{"compound": "As2Ga5InP4", "space_group": "C222, No. 21", "system": "silicon substituting for gallium (site 1 of 3), 1 out of 10", "method": "LDA", "remark": "doubtful: it includes the strain energy of another functional's geometry", "substitution energy E_sub [eV]": 1.2}
{"compound": "Al3As3Ga5P5", "space_group": "P1, No. 1", "system": "zinc substituting for aluminum (next to 1 As, 1 Ga and 2 P), 1 out of 6", "method": "LDA", "remark": "doubtful: it includes the strain energy of another functional's geometry", "substitution energy E_sub [eV]": 1.1}